Formula	Symmetry	Method	Density of states within about 0.2 eV of the Fermi level [states/eV per atom]	Spin polarisation near the Fermi level [%]	Largest spin moment on one atom [μB]	Energy relative to the fluorite structure [meV/atom]
rutile VO2	P4_2/mnm	r²SCAN	0.457	100	1.118	-320.4